DFT results

We ran AM05 on Si3Ge2C in Cmc21, No. 36 and found that its calculated band gap Eg is 0.80 eV.